ZnRh2In (No. 225); HSE; calculated energy gap 0.00 eV